Relaxed structures from a DFT study of Ag on Al's site in Ga7AlAs8 (F-43m)

They can include metastable forms and reference structures, such as a clean host or a free molecule. Learned potentials proposed many of the starting structures, and made any amorphous part.

A periodic cell (4 Al, 32 As and 28 Ga atoms), relaxed in HSE06:
64
Lattice="0 11.3396 0 -11.3396 0 0 0 0 11.3396" pbc="T T T"
Ga 0 0 0
Ga -8.504 2.836 -0.001
Ga -5.67 5.67 0
Al -0.005 5.664 0.005
Ga -2.834 8.506 -0.001
Al -5.675 11.334 0.005
As -7.087 1.42 1.417
As -1.417 1.419 1.417
As -9.92 4.253 1.417
As -4.25 4.253 1.417
As -7.087 7.089 1.417
As -1.416 7.089 1.417
As -9.92 9.922 1.417
As -4.25 9.923 1.417
Ga -8.505 0.006 2.835
Ga -2.834 0.001 2.834
Ga -11.334 2.835 2.835
Ga -5.669 2.836 2.834
Ga -8.504 5.671 2.834
Ga -2.835 5.676 2.835
Ga -5.664 8.505 2.835
Ga 0.001 8.506 2.834
As -9.93 1.41 4.26
As -4.254 1.416 4.254
As -7.087 4.253 4.25
As -1.417 4.253 4.25
As -9.924 7.086 4.254
As -4.26 7.08 4.26
As -7.087 9.922 4.25
As -1.417 9.923 4.25
Ga -5.67 -0.001 5.67
Ga -8.505 2.835 5.664
Ga -2.834 2.836 5.669
Al -5.675 5.665 5.675
Ga 0 5.67 5.67
Ga -8.504 8.506 5.669
Ga -2.835 8.504 5.664
Al -0.005 11.334 5.675
As -7.087 1.42 7.087
As -1.416 1.419 7.087
As -9.92 4.253 7.087
As -4.25 4.253 7.087
As -7.086 7.089 7.087
As -1.417 7.089 7.087
As -9.92 9.923 7.087
As -4.25 9.922 7.087
Ga -8.504 0.001 8.504
Ga -2.835 0.006 8.505
Ga -5.664 2.835 8.505
Ga 0.001 2.836 8.504
Ga -8.505 5.676 8.505
Ga -2.834 5.671 8.504
Ga -11.334 8.504 8.505
Ga -5.669 8.506 8.504
As -9.923 1.416 9.924
As -4.26 1.41 9.93
As -7.087 4.253 9.92
As -1.417 4.253 9.92
As -9.93 7.08 9.93
As -4.254 7.086 9.924
As -7.087 9.923 9.92
As -1.417 9.922 9.92
Ga -2.835 2.835 11.334
Ga -8.505 8.504 11.334

The host's own cell (Ga7AlAs8), relaxed in HSE06 with the lattice held:
{"group": "F-43m", "cell": {"a": 11.34}, "sites": [["Al", "4b", 0, 0, 0.5], ["As", "16e", 0.1248, 0.1248, 0.6248], ["As", "16e", 0.125, 0.125, 0.125], ["Ga", "4a", 0, 0, 0], ["Ga", "24g", 0.0001, 0.25, 0.75]]}

A periodic cell (1 Ag, 3 Al, 32 As and 28 Ga atoms, charge +2), relaxed in HSE06:
64
Lattice="0 11.3396 0 -11.3396 0 0 0 0 11.3396" pbc="T T T"
Ga -11.334 0.006 0.003
Ga -8.5 2.839 0.007
Ga -2.835 2.843 0.007
Ga -5.674 5.665 0.007
Al -0.005 5.694 0.012
Ga -8.496 8.504 0.007
Ga -2.821 8.519 0.012
Al -5.646 11.335 0.012
As -7.097 1.416 1.425
As -1.416 1.422 1.423
As -9.923 4.243 1.425
As -4.24 4.275 1.429
As -7.064 7.099 1.429
As -1.401 7.098 1.41
As -9.918 9.924 1.423
As -4.242 9.938 1.41
Ga -8.496 0.001 2.845
Ga -5.628 2.849 2.835
Ga 0.001 2.843 2.845
Ga -8.491 5.711 2.835
Ga -2.828 5.728 2.836
Ga -5.612 8.512 2.836
Ga -0.002 8.518 2.831
Ga -2.821 11.338 2.831
As -7.162 4.177 4.245
As -1.423 4.276 4.249
As -7.063 9.917 4.249
As -1.403 9.936 4.249
As -9.939 1.4 4.251
As -4.254 1.404 4.259
As -9.936 7.085 4.259
As -4.252 7.088 4.255
Ga -2.833 2.851 5.635
Ga -8.488 8.507 5.635
Ga -2.83 8.51 5.621
Ga -5.674 0.004 5.682
Ga -8.532 2.808 5.69
Ga -11.336 5.665 5.683
Ag -5.684 5.655 5.691
Al -0.005 11.334 5.654
As -7.09 1.413 7.097
As -1.419 1.42 7.103
As -9.927 4.25 7.097
As -1.423 7.098 7.071
As -9.919 9.92 7.103
As -4.242 9.916 7.071
As -4.243 4.179 7.176
As -7.161 7.097 7.176
Ga -8.499 0.004 8.507
Ga -2.836 0.001 8.503
Ga -11.336 2.841 8.506
Ga -5.685 2.806 8.544
Ga -8.534 5.655 8.544
Ga -2.828 5.714 8.502
Ga -11.338 8.504 8.503
Ga -5.625 8.511 8.502
As -9.925 1.415 9.931
As -4.242 1.4 9.946
As -7.091 4.249 9.938
As -1.418 4.242 9.928
As -9.94 7.097 9.946
As -4.252 7.087 9.947
As -7.097 9.921 9.928
As -1.416 9.924 9.925

A periodic cell (1 Ag, 3 Al, 32 As and 28 Ga atoms, charge +1, net moment 1 μB), relaxed in HSE06:
64
Lattice="0 11.3396 0 -11.3396 0 0 0 0 11.3396" pbc="T T T"
Ga -2.836 2.843 0.001
Al -0.003 5.686 0.005
Ga -8.493 8.499 0
Al -5.649 11.334 0.005
As -7.093 1.417 1.416
As -1.414 1.419 1.408
As -9.918 4.242 1.415
As -4.24 4.274 1.419
As -7.063 7.096 1.419
As -1.401 7.096 1.396
As -9.917 9.92 1.408
As -4.24 9.935 1.397
Ga -2.822 0 2.823
Ga -5.628 2.849 2.838
Ga 0 2.842 2.838
Ga -8.487 5.708 2.838
Ga -2.824 5.727 2.833
Ga -11.336 8.513 2.823
Ga -5.61 8.512 2.833
Ga -8.494 11.336 2.837
As -9.939 1.396 4.234
As -7.166 4.169 4.232
As -1.423 4.267 4.239
As -4.237 7.099 4.232
As -7.069 9.913 4.239
As -1.399 9.937 4.234
As -4.248 1.403 4.253
As -9.932 7.088 4.253
Ga -2.823 8.511 5.612
Ga -8.535 2.802 5.683
Ga -2.812 2.831 5.65
Ga -11.337 5.663 5.672
Ag -5.677 5.657 5.668
Ga -8.504 8.523 5.65
Ga -5.673 11.338 5.673
Al -0.003 11.334 5.652
As -7.088 1.412 7.089
As -1.406 1.405 7.093
As -9.924 4.25 7.09
As -4.235 4.165 7.133
As -7.169 7.101 7.132
As -1.421 7.096 7.063
As -9.931 9.93 7.092
As -4.239 9.913 7.062
Ga -8.498 0.001 8.503
Ga -2.834 -0.001 8.501
Ga -11.335 2.838 8.502
Ga -5.667 2.807 8.529
Ga -8.528 5.67 8.528
Ga -2.832 5.696 8.484
Ga -11.336 8.503 8.501
Ga -5.64 8.504 8.484
As -9.919 1.417 9.92
As -4.245 1.396 9.939
As -1.419 4.245 9.915
As -7.085 4.251 9.914
As -9.94 7.09 9.939
As -4.255 7.08 9.918
As -7.09 9.917 9.916
As -1.415 9.921 9.915
Ga -11.331 0.005 11.335
Ga -8.491 2.844 11.334
Ga -5.672 5.665 11.336
Ga -2.825 8.511 11.334

A periodic cell (1 Ag, 3 Al, 32 As and 28 Ga atoms, net moment 2 μB), relaxed in HSE06:
64
Lattice="0 11.3396 0 -11.3396 0 0 0 0 11.3396" pbc="T T T"
Ga -2.84 2.839 0
Al -0.001 5.677 0.002
Ga -8.496 8.497 0
Al -5.66 11.334 0.003
As -7.092 1.414 1.411
As -1.414 1.421 1.411
As -9.923 4.244 1.411
As -4.242 4.269 1.423
As -7.067 7.094 1.422
As -1.394 7.096 1.395
As -9.915 9.922 1.411
As -4.239 9.941 1.395
Ga -2.826 0.002 2.826
Ga -5.653 2.84 2.829
Ga -0.002 2.838 2.838
Ga -8.496 5.682 2.829
Ga -2.827 5.726 2.826
Ga -11.334 8.509 2.826
Ga -5.611 8.509 2.826
Ga -8.497 11.334 2.837
As -9.939 1.395 4.242
As -7.153 4.183 4.226
As -1.423 4.269 4.239
As -4.224 7.113 4.221
As -7.067 9.912 4.24
As -1.396 9.94 4.238
As -4.251 1.413 4.252
As -9.924 7.084 4.252
Ga -2.828 8.508 5.609
Ga -8.528 2.808 5.664
Ga -2.829 2.841 5.654
Ag -5.667 5.668 5.663
Ga -0.002 5.666 5.671
Ga -8.495 8.506 5.653
Ga -5.669 11.335 5.671
Al -0.002 11.334 5.655
As -7.084 1.418 7.084
As -1.409 1.412 7.089
As -9.917 4.252 7.084
As -1.424 7.097 7.068
As -9.924 9.926 7.089
As -4.239 9.911 7.068
As -4.23 4.184 7.152
As -7.152 7.105 7.151
Ga -8.497 0.002 8.497
Ga -11.334 2.839 8.496
Ga -5.665 2.807 8.529
Ga -8.528 5.671 8.529
Ga -2.829 5.682 8.495
Ga -5.654 8.506 8.495
Ga 0.001 8.498 8.497
Ga -2.839 11.336 8.497
As -9.922 1.415 9.917
As -4.245 1.394 9.941
As -1.411 4.246 9.923
As -7.085 4.251 9.919
As -9.941 7.091 9.941
As -4.248 7.087 9.921
As -7.09 9.925 9.922
As -1.414 9.922 9.912
Ga -11.336 -0.001 11.334
Ga -8.499 2.837 11.331
Ga -5.669 5.667 11.337
Ga -2.825 8.51 11.335

A periodic cell (1 Ag, 3 Al, 32 As and 28 Ga atoms, charge -2), relaxed in HSE06:
64
Lattice="0 11.3396 0 -11.3396 0 0 0 0 11.3396" pbc="T T T"
Al -0.002 5.67 0.001
Al -5.666 11.333 0.001
As -7.088 1.399 1.394
As -1.418 1.417 1.416
As -9.936 4.247 1.394
As -4.252 4.25 1.427
As -7.085 7.084 1.427
As -1.4 7.088 1.4
As -9.92 9.918 1.416
As -4.248 9.935 1.4
Ga -2.837 0.002 2.837
Ga -5.717 2.836 2.832
Ga 0.001 2.836 2.837
Ga -8.5 5.618 2.832
Ga -2.838 5.717 2.836
Ga -11.334 8.498 2.837
Ga -5.617 8.498 2.837
Ga -8.5 11.337 2.836
As -7.111 4.225 4.217
As -4.222 7.113 4.222
As -1.401 9.935 4.248
As -9.942 1.394 4.25
As -4.252 1.429 4.251
As -1.428 4.251 4.251
As -9.906 7.083 4.251
As -7.085 9.909 4.25
Ga -8.495 2.841 5.61
Ga -2.838 8.499 5.617
Ga -5.668 -0.001 5.666
Ga -2.833 2.835 5.716
Ga -11.337 5.669 5.666
Ag -5.657 5.679 5.66
Ga -8.5 8.504 5.715
Al -0.001 11.334 5.665
As -7.079 1.436 7.079
As -1.395 1.399 7.087
As -4.216 4.224 7.111
As -9.9 4.257 7.079
As -7.112 7.12 7.111
As -1.428 7.084 7.084
As -9.936 9.94 7.088
As -4.252 9.909 7.084
Ga -8.494 0.01 8.492
Ga -11.326 2.842 8.491
Ga -5.61 2.84 8.495
Ga -2.832 5.618 8.499
Ga -8.496 5.726 8.495
Ga -5.717 8.504 8.499
Ga 0 8.499 8.498
Ga -2.837 11.336 8.499
As -9.917 1.419 9.917
As -4.251 1.393 9.942
As -1.394 4.247 9.934
As -7.079 4.257 9.899
As -9.943 7.086 9.942
As -4.253 7.083 9.905
As -7.089 9.941 9.934
As -1.417 9.918 9.92
Ga -11.336 0 11.336
Ga -8.492 2.843 11.326
Ga -2.838 2.837 11.337
Ga -5.667 5.669 11.336
Ga -8.499 8.498 11.338
Ga -2.839 8.498 11.333

A periodic cell (1 Ag, 3 Al, 32 As and 28 Ga atoms, charge -1, net moment 1 μB), relaxed in HSE06 with forces of up to 0.11 eV/Å left:
64
Lattice="0 11.3396 0 -11.3396 0 0 0 0 11.3396" pbc="T T T"
Ga -11.331 0.004 0
Al -0.005 5.679 0.002
Al -5.656 11.33 0.003
As -7.071 1.416 1.407
As -1.408 1.429 1.418
As -9.919 4.263 1.405
As -4.242 4.268 1.425
As -7.069 7.091 1.426
As -1.403 7.097 1.393
As -9.907 9.925 1.417
As -4.239 9.932 1.393
Ga -8.489 0.01 2.841
Ga -2.827 -0.001 2.824
Ga -11.323 2.847 2.842
Ga -5.649 2.846 2.847
Ga -8.491 5.683 2.847
Ga -2.826 5.724 2.836
Ga -11.338 8.509 2.825
Ga -5.612 8.508 2.836
As -7.129 4.205 4.231
As -1.424 4.249 4.248
As -4.232 7.103 4.214
As -7.086 9.91 4.247
As -1.402 9.936 4.241
As -9.937 1.397 4.26
As -4.235 1.416 4.256
As -9.919 7.101 4.254
Ga -2.839 8.496 5.607
Ga -8.512 2.825 5.665
Ga -2.801 2.809 5.705
Ga -11.337 5.663 5.663
Ag -5.65 5.685 5.708
Ga -8.526 8.534 5.704
Ga -5.672 11.336 5.664
Al -0.005 11.329 5.668
As -7.081 1.425 7.09
As -1.384 1.39 7.098
As -4.221 4.169 7.087
As -9.912 4.255 7.091
As -7.166 7.114 7.087
As -1.431 7.082 7.072
As -4.251 9.904 7.071
As -9.944 9.951 7.099
Ga -8.496 0.006 8.505
Ga -11.33 2.838 8.505
Ga -5.621 2.823 8.504
Ga -2.845 5.628 8.471
Ga -8.512 5.715 8.504
Ga -5.705 8.49 8.47
Ga -0.003 8.492 8.497
Ga -2.841 11.331 8.498
As -9.907 1.429 9.931
As -4.247 1.392 9.947
As -1.405 4.25 9.928
As -7.078 4.258 9.889
As -9.943 7.088 9.948
As -4.261 7.073 9.884
As -7.084 9.93 9.927
As -1.413 9.92 9.917
Ga -2.837 2.841 11.338
Ga -8.477 2.856 11.336
Ga -5.671 5.665 11.328
Ga -8.493 8.498 11.337
Ga -2.842 8.493 11.315

A periodic cell (1 Ag, 3 Al, 32 As and 28 Ga atoms, charge +2, net moment 2 μB), relaxed in HSE06:
64
Lattice="0 11.3396 0 -11.3396 0 0 0 0 11.3396" pbc="T T T"
Ga -2.831 2.843 0.005
Al -11.333 5.682 0.004
Ga -5.654 5.673 0.001
Al -5.659 11.337 0.003
As -7.096 1.418 1.412
As -1.413 1.421 1.411
As -9.913 4.242 1.422
As -4.245 4.27 1.428
As -7.073 7.094 1.422
As -1.405 7.094 1.399
As -9.919 9.921 1.409
As -4.242 9.937 1.39
Ga -8.492 0.001 2.831
Ga -2.817 0.001 2.82
Ga -11.338 2.848 2.839
Ga -5.641 2.844 2.842
Ga -8.487 5.703 2.849
Ga -2.819 5.734 2.844
Ga -11.326 8.513 2.823
Ga -5.603 8.523 2.831
As -9.95 1.389 4.231
As -4.246 1.402 4.244
As -7.177 4.149 4.25
As -1.425 4.267 4.238
As -7.075 9.919 4.237
As -1.394 9.94 4.23
As -9.935 7.085 4.252
As -4.234 7.124 4.252
Ga -2.806 2.825 5.64
Ga -8.515 8.533 5.635
Ga -2.798 8.531 5.625
Ga -5.655 0 5.667
Ga -8.546 2.788 5.691
Ga -11.337 5.668 5.67
Ag -5.677 5.651 5.658
Al -11.333 11.335 5.663
As -7.094 1.401 7.087
As -1.411 1.405 7.093
As -9.938 4.247 7.085
As -4.225 4.154 7.121
As -7.171 7.118 7.119
As -1.424 7.091 7.064
As -9.925 9.922 7.095
As -4.245 9.912 7.065
Ga -8.502 0.003 8.511
Ga -11.334 2.84 8.505
Ga -5.656 2.805 8.526
Ga -8.521 5.666 8.518
Ga -2.835 5.692 8.479
Ga -11.335 8.502 8.498
Ga -5.645 8.509 8.489
Ga -2.828 11.338 8.5
As -9.93 1.414 9.922
As -4.244 1.394 9.938
As -7.092 4.246 9.913
As -1.424 4.246 9.919
As -9.939 7.087 9.93
As -4.253 7.082 9.916
As -7.092 9.917 9.916
As -1.414 9.918 9.911
Ga -11.336 0.002 11.338
Ga -8.497 2.84 11.334
Ga -8.495 8.503 11.337
Ga -2.818 8.514 11.334

A periodic cell (1 Ag, 3 Al, 32 As and 28 Ga atoms, charge +1, net moment 3 μB), relaxed in HSE06:
64
Lattice="0 11.3396 0 -11.3396 0 0 0 0 11.3396" pbc="T T T"
Al -5.668 -0.001 0.003
Ga -2.831 2.84 0.002
Al -11.336 5.668 0.004
Ga -5.652 5.684 0.002
Ga -8.496 8.505 0.001
As -7.092 1.417 1.413
As -1.412 1.418 1.41
As -9.918 4.243 1.412
As -4.245 4.263 1.424
As -7.074 7.091 1.424
As -1.392 7.098 1.389
As -9.918 9.923 1.411
As -4.237 9.945 1.389
Ga -8.494 -0.001 2.836
Ga -2.823 0.012 2.828
Ga -11.336 2.842 2.837
Ga -5.657 2.839 2.833
Ga -8.498 5.679 2.833
Ga -2.811 5.74 2.826
Ga -11.325 8.512 2.828
Ga -5.597 8.525 2.826
As -9.943 1.392 4.241
As -4.255 1.411 4.25
As -7.16 4.176 4.237
As -1.423 4.264 4.236
As -9.925 7.081 4.249
As -4.222 7.115 4.216
As -7.071 9.912 4.237
As -1.399 9.936 4.234
Ga -2.826 2.838 5.646
Ga -8.498 8.51 5.646
Ga -2.817 8.518 5.615
Al -11.336 0 5.66
Ga -8.531 2.806 5.678
Ag -5.664 5.67 5.66
Ga 0 5.677 5.674
Ga -5.659 11.336 5.674
As -7.09 1.408 7.086
As -1.418 1.41 7.086
As -9.928 4.246 7.087
As -4.23 4.174 7.145
As -7.161 7.106 7.144
As -1.431 7.091 7.069
As -9.924 9.919 7.086
As -4.245 9.904 7.068
Ga -8.499 0.001 8.502
Ga -11.336 2.837 8.501
Ga -5.653 2.808 8.535
Ga -8.527 5.683 8.534
Ga -2.833 5.67 8.493
Ga -5.665 8.502 8.493
Ga 0 8.501 8.496
Ga -2.835 11.334 8.496
As -9.926 1.411 9.915
As -4.244 1.388 9.942
As -7.093 4.243 9.918
As -1.412 4.245 9.924
As -9.947 7.091 9.942
As -4.248 7.086 9.913
As -7.091 9.923 9.923
As -1.415 9.92 9.908
Ga -8.503 2.832 11.334
Ga -2.822 8.514 11.333
Ga -11.337 11.338 11.334

A periodic cell (4 Al, 32 As and 28 Ga atoms), relaxed in DD-RSH-CAM:
64
Lattice="0 11.3396 0 -11.3396 0 0 0 0 11.3396" pbc="T T T"
Ga 0 0 0
Ga -8.503 2.836 0
Ga -5.67 5.67 0
Al -0.005 5.665 0.004
Ga -2.834 8.506 0
Al -5.675 11.335 0.004
As -7.082 1.413 1.412
As -1.417 1.419 1.417
As -9.926 4.258 1.412
As -4.25 4.253 1.417
As -7.086 7.089 1.417
As -1.412 7.083 1.412
As -9.92 9.923 1.417
As -4.257 9.928 1.412
Ga -8.506 0.005 2.836
Ga -2.834 0 2.834
Ga -11.334 2.834 2.836
Ga -5.67 2.836 2.834
Ga -8.504 5.67 2.834
Ga -2.836 5.675 2.836
Ga -5.665 8.504 2.836
Ga 0 8.506 2.834
As -9.933 1.406 4.263
As -4.252 1.417 4.252
As -7.082 4.258 4.256
As -1.417 4.253 4.25
As -9.922 7.087 4.252
As -4.263 7.076 4.263
As -7.086 9.923 4.25
As -1.412 9.928 4.256
Ga -5.67 0 5.67
Ga -8.506 2.834 5.665
Ga -2.834 2.836 5.67
Al -5.675 5.665 5.674
Ga 0 5.67 5.67
Ga -8.503 8.506 5.67
Ga -2.836 8.504 5.665
Al -0.005 11.335 5.674
As -7.086 1.419 7.087
As -1.412 1.413 7.082
As -9.92 4.253 7.086
As -4.256 4.258 7.082
As -7.082 7.083 7.082
As -1.417 7.089 7.086
As -9.926 9.928 7.082
As -4.25 9.923 7.087
Ga -8.504 0 8.503
Ga -2.836 0.005 8.506
Ga -5.665 2.834 8.506
Ga 0 2.836 8.503
Ga -8.506 5.675 8.506
Ga -2.834 5.67 8.503
Ga -11.335 8.504 8.506
Ga -5.67 8.506 8.503
As -9.922 1.417 9.922
As -4.263 1.407 9.933
As -7.086 4.253 9.92
As -1.412 4.258 9.926
As -9.933 7.076 9.933
As -4.252 7.087 9.922
As -7.082 9.928 9.926
As -1.417 9.923 9.92
Ga -2.836 2.834 11.335
Ga -8.506 8.504 11.335

The host's own cell (Ga7AlAs8), relaxed in DD-RSH-CAM with the lattice held:
{"group": "F-43m", "cell": {"a": 11.34}, "sites": [["Al", "4b", 0, 0, 0.5], ["As", "16e", 0.1245, 0.1245, 0.6245], ["As", "16e", 0.125, 0.125, 0.125], ["Ga", "4a", 0, 0, 0], ["Ga", "24g", 0.0002, 0.25, 0.75]]}

A periodic cell (1 Ag, 3 Al, 32 As and 28 Ga atoms, charge +2), relaxed in DD-RSH-CAM:
64
Lattice="0 11.3396 0 -11.3396 0 0 0 0 11.3396" pbc="T T T"
Ga -11.334 0.006 0.003
Ga -8.5 2.839 0.005
Ga -2.836 2.845 0.007
Ga -5.674 5.665 0.006
Al -0.005 5.693 0.012
Ga -8.495 8.504 0.007
Ga -2.821 8.519 0.012
Al -5.646 11.335 0.012
As -7.095 1.413 1.421
As -1.416 1.422 1.423
As -9.926 4.245 1.421
As -4.239 4.277 1.43
As -7.063 7.1 1.43
As -1.397 7.097 1.406
As -9.917 9.923 1.423
As -4.243 9.942 1.406
Ga -8.495 0 2.846
Ga -2.822 -0.001 2.831
Ga -5.628 2.847 2.832
Ga 0.001 2.845 2.846
Ga -8.493 5.711 2.832
Ga -2.828 5.732 2.836
Ga -5.608 8.511 2.836
Ga -0.001 8.518 2.831
As -7.167 4.173 4.237
As -1.423 4.277 4.248
As -7.062 9.916 4.248
As -9.943 1.397 4.253
As -4.254 1.404 4.26
As -9.936 7.085 4.259
As -4.256 7.083 4.26
As -1.4 9.94 4.251
Ga -2.829 2.849 5.635
Ga -8.49 8.51 5.635
Ga -2.83 8.509 5.617
Ga -5.674 0.004 5.683
Ga -8.533 2.807 5.69
Ag -5.693 5.647 5.7
Ga -11.336 5.665 5.683
Al -0.005 11.334 5.655
As -7.09 1.413 7.097
As -1.415 1.416 7.101
As -9.926 4.25 7.097
As -1.424 7.099 7.07
As -9.923 9.925 7.101
As -4.24 9.916 7.07
As -4.235 4.175 7.18
As -7.165 7.105 7.18
Ga -8.498 0.005 8.506
Ga -2.836 0.001 8.502
Ga -11.335 2.841 8.506
Ga -5.684 2.804 8.546
Ga -8.535 5.656 8.546
Ga -2.825 5.714 8.504
Ga -11.338 8.504 8.502
Ga -5.625 8.514 8.504
As -9.925 1.415 9.931
As -4.244 1.396 9.95
As -7.091 4.249 9.938
As -1.413 4.245 9.931
As -4.252 7.088 9.947
As -7.095 9.926 9.931
As -1.416 9.923 9.924
As -9.944 7.096 9.95

A periodic cell (1 Ag, 3 Al, 32 As and 28 Ga atoms, charge +1, net moment 1 μB), relaxed in DD-RSH-CAM:
64
Lattice="0 11.3396 0 -11.3396 0 0 0 0 11.3396" pbc="T T T"
Ga -2.836 2.845 0.001
Al -0.003 5.686 0.005
Ga -8.492 8.499 0.001
Al -5.649 11.334 0.005
As -7.091 1.414 1.411
As -1.414 1.42 1.408
As -9.921 4.244 1.41
As -4.239 4.276 1.419
As -7.061 7.097 1.419
As -1.398 7.095 1.393
As -9.916 9.92 1.408
As -4.241 9.938 1.393
Ga -2.823 0 2.823
Ga -5.627 2.846 2.835
Ga 0 2.843 2.838
Ga -8.489 5.709 2.835
Ga -2.824 5.729 2.833
Ga -11.336 8.513 2.824
Ga -5.608 8.512 2.833
Ga -8.493 11.336 2.837
As -9.943 1.392 4.236
As -7.171 4.164 4.223
As -1.424 4.268 4.238
As -4.241 7.096 4.235
As -7.068 9.912 4.238
As -1.395 9.941 4.235
As -4.248 1.403 4.253
As -9.932 7.088 4.253
Ga -2.823 8.511 5.609
Ga -8.536 2.801 5.683
Ga -2.81 2.829 5.65
Ag -5.685 5.649 5.674
Ga -11.337 5.663 5.672
Ga -8.506 8.526 5.651
Ga -5.673 11.338 5.673
Al -0.003 11.334 5.653
As -7.088 1.412 7.089
As -1.402 1.402 7.091
As -9.924 4.25 7.09
As -4.228 4.162 7.138
As -7.172 7.107 7.137
As -1.422 7.097 7.062
As -9.934 9.935 7.091
As -4.239 9.912 7.061
Ga -8.498 0.002 8.503
Ga -11.333 2.838 8.502
Ga -5.667 2.806 8.53
Ga -8.529 5.67 8.53
Ga -2.829 5.696 8.486
Ga -11.337 8.502 8.5
Ga -5.64 8.507 8.486
Ga -2.834 11.338 8.5
As -9.919 1.417 9.92
As -4.246 1.393 9.943
As -1.415 4.248 9.918
As -7.085 4.252 9.913
As -9.944 7.088 9.943
As -4.256 7.08 9.917
As -7.087 9.921 9.919
As -1.415 9.92 9.914
Ga -11.331 0.004 11.335
Ga -8.49 2.845 11.332
Ga -5.672 5.665 11.336
Ga -2.826 8.51 11.333

A periodic cell (1 Ag, 3 Al, 32 As and 28 Ga atoms, net moment 2 μB), relaxed in DD-RSH-CAM:
64
Lattice="0 11.3396 0 -11.3396 0 0 0 0 11.3396" pbc="T T T"
Ga -2.84 2.84 0
Al -0.002 5.676 0.003
Ga -8.496 8.497 0
Al -5.66 11.333 0.003
As -7.09 1.41 1.406
As -1.414 1.421 1.411
As -9.926 4.246 1.406
As -4.241 4.27 1.423
As -7.066 7.095 1.422
As -1.391 7.095 1.392
As -9.915 9.922 1.411
As -4.24 9.944 1.392
Ga -2.827 0.003 2.826
Ga -5.653 2.838 2.826
Ga -0.002 2.839 2.838
Ga -8.498 5.683 2.826
Ga -2.827 5.727 2.826
Ga -11.333 8.509 2.827
Ga -5.61 8.51 2.825
Ga -8.497 11.333 2.837
As -9.943 1.392 4.244
As -7.157 4.179 4.22
As -1.424 4.27 4.239
As -4.227 7.11 4.223
As -7.066 9.912 4.24
As -1.393 9.943 4.24
As -4.251 1.413 4.252
As -9.924 7.084 4.252
Ga -2.827 8.508 5.608
Ga -8.529 2.807 5.664
Ga -2.826 2.839 5.653
Ag -5.672 5.662 5.669
Ga -0.001 5.666 5.671
Ga -8.497 8.509 5.653
Ga -5.67 11.335 5.671
Al -0.002 11.333 5.656
As -7.084 1.419 7.084
As -1.405 1.409 7.087
As -9.917 4.252 7.084
As -1.425 7.098 7.068
As -9.927 9.93 7.087
As -4.238 9.911 7.067
As -4.224 4.18 7.156
As -7.155 7.112 7.155
Ga -8.497 0.004 8.497
Ga -11.332 2.839 8.496
Ga -5.665 2.806 8.53
Ga -8.529 5.671 8.53
Ga -2.827 5.683 8.497
Ga -5.653 8.509 8.497
Ga 0 8.498 8.496
Ga -2.839 11.336 8.496
As -9.922 1.415 9.917
As -4.247 1.39 9.945
As -1.407 4.247 9.926
As -7.085 4.251 9.918
As -9.945 7.089 9.945
As -4.249 7.087 9.922
As -7.088 9.929 9.925
As -1.414 9.922 9.912
Ga -11.336 -0.001 11.334
Ga -8.499 2.837 11.33
Ga -5.669 5.667 11.337
Ga -2.825 8.51 11.335

A periodic cell (1 Ag, 3 Al, 32 As and 28 Ga atoms, charge -2), relaxed in DD-RSH-CAM:
64
Lattice="0 11.3396 0 -11.3396 0 0 0 0 11.3396" pbc="T T T"
Ga -2.841 2.838 0
Al -0.003 5.668 0.003
Ga -8.497 8.495 -0.001
Al -5.667 11.333 0.004
As -7.088 1.398 1.388
As -1.418 1.418 1.418
As -9.938 4.248 1.389
As -4.253 4.252 1.43
As -7.084 7.083 1.43
As -1.398 7.085 1.397
As -9.918 9.918 1.418
As -4.25 9.937 1.396
Ga -2.842 0.004 2.84
Ga -5.717 2.833 2.831
Ga 0 2.839 2.84
Ga -8.503 5.618 2.831
Ga -2.837 5.716 2.837
Ga -11.332 8.493 2.84
Ga -5.62 8.499 2.837
Ga -8.497 11.336 2.841
As -7.113 4.222 4.21
As -4.218 7.118 4.216
As -1.397 9.938 4.248
As -9.946 1.39 4.256
As -4.254 1.433 4.254
As -1.43 4.251 4.253
As -9.903 7.082 4.254
As -7.085 9.905 4.253
Ga -8.495 2.841 5.608
Ga -2.837 8.498 5.617
Ga -2.831 2.832 5.718
Ag -5.657 5.678 5.659
Ga 0.001 5.67 5.666
Ga -8.504 8.505 5.718
Ga -5.667 11.337 5.667
Al -0.004 11.332 5.666
As -7.076 1.44 7.074
As -1.388 1.397 7.087
As -4.211 4.221 7.114
As -9.896 4.26 7.075
As -7.114 7.125 7.113
As -1.431 7.083 7.084
As -9.94 9.948 7.087
As -4.253 9.904 7.084
Ga -8.488 0.013 8.489
Ga -11.322 2.847 8.489
Ga -5.611 2.841 8.494
Ga -2.831 5.618 8.502
Ga -8.495 5.726 8.494
Ga -5.718 8.504 8.502
Ga 0.001 8.494 8.497
Ga -2.842 11.336 8.496
As -9.917 1.419 9.915
As -4.257 1.39 9.946
As -1.39 4.249 9.939
As -7.076 4.26 9.895
As -9.946 7.078 9.946
As -4.254 7.082 9.902
As -7.087 9.946 9.94
As -1.419 9.917 9.916
Ga -8.49 2.846 11.32
Ga -5.667 5.669 11.337
Ga -2.841 8.494 11.33
Ga -11.337 11.338 11.336
